Relaxed structures from a DFT study of the reaction Mo((CH3)3CN)2(N(CH3)2)2* → Mo((CH3)3CN)2(CH3NCH2)(N(CH3)2)* + H* on Mo(321) precovered with 7.8 O per nm²

They can include metastable forms and reference structures, such as a clean host or a free molecule. Learned potentials proposed many of the starting structures, and made any amorphous part.

A slab (Mo99O13), relaxed in rev-vdW-DF2 with the first 45 atoms held:
112
Lattice="13.6343 0 0 -5.9991 12.2436 0 0 0 30" pbc="T T F"
Mo 0 0 6
Mo 2.363 1.36 6
Mo 4.727 2.721 6
Mo 7.09 4.081 6
Mo 9.453 5.442 6
Mo -1.818 6.802 6
Mo 0.545 8.162 6
Mo 2.909 9.523 6
Mo 5.272 10.883 6
Mo 9.271 0.291 6.841
Mo 11.635 1.652 6.841
Mo 0.364 3.012 6.841
Mo 2.727 4.373 6.841
Mo 5.09 5.733 6.841
Mo 7.453 7.093 6.841
Mo -3.818 8.454 6.841
Mo -1.454 9.814 6.841
Mo 0.909 11.175 6.841
Mo 4.908 0.583 7.683
Mo 7.272 1.943 7.683
Mo 9.635 3.304 7.683
Mo -1.636 4.664 7.683
Mo 0.727 6.025 7.683
Mo 3.09 7.385 7.683
Mo 5.454 8.745 7.683
Mo 7.817 10.106 7.683
Mo -3.454 11.466 7.683
Mo 0.545 0.875 8.525
Mo 2.909 2.235 8.525
Mo 5.272 3.595 8.525
Mo 7.635 4.956 8.525
Mo 9.998 6.316 8.525
Mo -1.272 7.677 8.525
Mo 1.091 9.037 8.525
Mo 3.454 10.397 8.525
Mo 5.817 11.758 8.525
Mo 9.817 1.166 9.366
Mo 12.18 2.526 9.366
Mo 0.909 3.887 9.366
Mo 3.272 5.247 9.366
Mo 5.636 6.608 9.366
Mo 7.999 7.968 9.366
Mo -3.272 9.328 9.366
Mo -0.909 10.689 9.366
Mo 1.454 12.049 9.366
Mo 3.112 0.122 10.194
Mo 5.456 1.476 10.229
Mo 7.817 2.835 10.199
Mo 10.168 4.188 10.236
Mo -1.076 5.535 10.218
Mo 1.265 6.913 10.209
Mo 3.636 8.258 10.208
Mo 6.008 9.625 10.197
Mo -5.261 10.992 10.207
Mo 1.109 1.768 11.031
Mo -0.697 8.562 11.032
Mo 12.368 0.398 11.099
Mo 3.464 3.136 11.06
Mo 5.807 4.512 11.073
Mo 8.183 5.857 11.078
Mo -3.068 7.204 11.061
Mo 1.666 9.926 11.09
Mo 4.014 11.282 11.081
Mo 7.996 0.665 11.908
Mo 10.329 2.031 11.898
Mo -0.931 3.373 11.944
Mo 1.457 4.745 11.893
Mo 3.785 6.166 11.91
Mo 8.549 8.862 11.926
Mo -2.705 10.221 11.889
Mo -0.353 11.592 11.901
Mo 6.173 7.511 11.962
Mo 6.063 2.424 12.691
Mo 10.8 5.073 12.716
Mo -4.628 11.915 12.668
Mo 3.579 1.038 12.79
Mo 8.333 3.729 12.779
Mo -0.532 6.392 12.803
Mo 1.787 7.766 12.803
Mo 4.246 9.164 12.756
Mo 6.598 10.5 12.751
Mo 12.895 1.176 13.54
Mo 1.551 2.608 13.517
Mo -2.513 8.072 13.474
Mo -0.311 9.404 13.501
Mo 4.02 3.931 13.622
Mo 6.249 5.49 13.581
Mo 8.713 6.703 13.612
Mo 2.015 10.646 13.603
Mo 4.349 12.086 13.672
Mo 6.04 0.214 14.231
Mo 1.872 5.486 14.24
Mo -2.186 10.999 14.214
O 7.759 11.5 14.223
Mo 8.367 1.339 14.273
O 4.804 2.078 14.303
O 9.531 4.591 14.254
O 2.892 8.807 14.265
O 5.255 10.201 14.262
Mo 10.603 2.745 14.377
Mo -4.672 9.705 14.355
Mo -0.598 4.137 14.468
Mo 4.014 6.935 14.493
Mo 6.445 8.328 14.657
O -3.854 7.948 14.927
O 11.47 0.988 14.952
O 4.833 5.166 15.024
O 7.283 6.531 15.019
O 1.225 3.826 15.166
O 11.727 3.803 15.687
O 7.625 9.284 15.729
O 5.014 7.856 15.842
